TiBa$_2$Ge$_2$O$_8$ (Cmm2) by r2SCAN0 => theoretical E$_g$ 6.8 eV
trigonal ZrLi$_2$F$_6$ by r2SCANh => theoretical E$_g$ 8.7 eV